(001)-oriented polar orthorhombic Hf0.5Zr0.5O2 (space group Pca2_1) between short-circuited oxygen-terminated RuO2(100) electrodes, 8 cation planes thick, ordered alloy, rutile RuO2 strained to fit the film, abrupt single-domain model, polarization counted from cubic fluorite, at the interface that the polarization points toward by r2SCAN+rVV10 (remark: not checked against measurements; the film became distorted at an interface; the film reconstructed here) → interlayer spacing between the last cation layer of the film and the first electrode layer 1.51 Å, out-of-plane buckling of the electrode's atomic layer adjacent to the film 0.52 Å, Bader charge summed over the near half of the electrode, per interface area -2.18 e/nm², mean Bader charge q_Bader of the film's outermost O -1.14 e, furthest extent of the film's oxygen beyond its last cation layer towards the electrode 1.28 Å
short-circuited Ru(0001)/Hf0.5Zr0.5O2(111)/Ru(0001) capacitor with a polar Pca2_1 film, 6 cation planes thick, ordered alloy, hcp Ru strained to fit the film, abrupt single-domain model, polarization counted from cubic fluorite, with 1/2 O added and 1/2 H added for each outermost cation at its top interface, polarized toward the top interface, at the interface that the polarization points toward by r2SCAN+rVV10 (remark: not checked against measurements; the film became distorted at an interface; the film reconstructed here) → interlayer spacing between the last cation layer of the film and the first electrode layer 3.16 Å, out-of-plane buckling of the electrode's atomic layer adjacent to the film 0.17 Å, Bader charge summed over the near half of the electrode, per interface area 2.61 e/nm², mean Bader charge q_Bader of the film's outermost H 0.12 e, mean Bader charge q_Bader of the film's outermost O -1.25 e, furthest extent of the film's hydrogen beyond its last cation layer towards the electrode 1.64 Å